DFT results

[r²SCAN+rVV10] Zr3O3N2 (space group Cmcm): shear modulus = 74 GPa, Young's modulus = 196 GPa
[r²SCAN+rVV10] Y3Si2 (space group P4/mbm) (remark: the magnetic order is undecided): largest atomic moment = 0.12 μB, magnetisation = 0.07 T, size of the spin polarisation at Fermi level = 14 %
[HSE06] Gd2ZrO5 (space group C2/c): highest vibration at Γ, without the longitudinal shift, in HSE06 = 735 cm⁻¹, strength of the strongest infrared line in HSE06 = 1228 km/mol per formula unit, strength per volume of all the infrared lines in HSE06 = 73.07 km/mol per Å³, share of the strongest infrared line in the strength of all, in HSE06 = 15 %, frequency of the strongest infrared line in HSE06 = 416 cm⁻¹
[isotropic Eliashberg theory in r²SCAN] Y3AsSe2 (space group Immm): superconducting temperature by isotropic Eliashberg theory in r2SCAN, with any correction for spin-orbit coupling = 0.2 K
[r2SCAN] Rh3Sb (space group Pm-3m): spin polarisation of the current, negative for the minority spin = 0.00 %, lowest plasma frequency of any direction = 3.58 eV, highest plasma frequency of any direction = 3.58 eV, resistivity times mean free path = 17.4 10⁻¹⁶ Ω m², resistivity times mean free path, along the best axis = 17.4 10⁻¹⁶ Ω m², resistivity times mean free path, along the worst axis = 17.4 10⁻¹⁶ Ω m²
[r2SCAN] BaSn3S4 (space group Pm): density = 4.77 g/cm³, energy above competing phases = 43 meV/atom, cohesive energy = 3.91 eV/atom
[r2SCAN] ordered ScSe0.25S0.75 (space group Cmmm): net moment = 0.00 μB/atom
[r²SCAN+rVV10] Pt8Au (space group Immm): bulk modulus = 272 GPa
[r²SCAN+rVV10] PdTe5 (110) surface (space group P2/m): work function = 4.81 eV
[AMSET without the carriers' screening of phonons (r²SCAN's bands fitted to HSE06's, with spin-orbit coupling)] BaSiP2 (space group I-42d), temperature: 600, bands: hse06, carriers: holes, doping: 19: mobility of holes at 600 K by AMSET = 17 cm²/(V s), mobility of holes at 600 K by AMSET along the second-best axis = 12 cm²/(V s), share of polar phonons in the pure crystal's scattering of holes at 600 K = 97 %, rate at which polar phonons scatter holes in the pure crystal at 600 K = 151.1 per ps, mobility with 10¹⁹ holes per cm³ at 600 K by AMSET = 15 cm²/(V s), conductivity with 10¹⁹ holes per cm³ at 600 K by AMSET = 25 S/cm
[r2SCAN] CaAg10Al2 (100) surface (space group Fmmm): work function = 4.05 eV
[r2SCAN] ZnBe2S3 (space group Fdd2): free path beyond which half of the heat is carried at 300 K by the Boltzmann equation in r2SCAN = 345.6 nm, mean lattice thermal conductivity with one isotope of each element at 300 K by the Boltzmann equation in r2SCAN = 20.43 W/(m K), share of the heat-carrying phonons' scattering that is by four-phonon collisions at 300 K by the Boltzmann equation in r2SCAN = 4.9 %
[r2SCAN] Rh2Sn3 (space group P63/mmc): net moment = 0.00 μB/atom
[HSE06, on the structure from r²SCAN+U] Li4Fe2Si3O10 (space group C2/c): electronic permittivity = 2.78
[r²SCAN+rVV10, from the Fermi surface] La5Sb4Te (space group Immm): mean plasma frequency = 2.70 eV
[r²SCAN+U with independent particles and r²SCAN+U's gap, where absorption reaches 1 per μm] Cu2NiTeO6 (space group I212121): photon energy at which absorption reaches 1 per μm = 1.77 eV